When a free-standing 2D crystal of In6TeS2Se3 (Cm) (layer number N = 1) is calculated with HISS (remark: doubtful), the ionization potential (IP) is 6.55 eV.

We ran r2SCAN on Be substituting for Mg in CaMgRuH6 (F-43m) (1 in 8) and found that its lattice constant a is 6.939 Å, its mean dopant-site bond length (CN = 12) is 2.375 Å and its ΔV/V (per-atom volumes) is 1.430 %.

We ran HSE06 on Fr2AgAuCl6(100) (I4/mmm) (3.6-Å-thick slab) and found that its electron affinity χ is 4.48 eV.

When a substitutional In impurity at the Sn site (In_Sn) in Mg3CdSn2O8 (C2/m) (1 out of 4) is calculated with PBEsol, the total magnetization of the cell is 0.957 μ_B and the highest spin moment of any atom is 0.176 μ_B.